First-principles data

According to r2SCAN+DMFT at 600 K, paramagnetic, MgV2O5 in Cmcm (double counting: following, kelvin: 600) has a largest long-lived local moment along one axis in paramagnetic DMFT of 1.01 μ_B and a maximum instantaneous local moment along a single axis (DMFT) of 1.57 μ_B.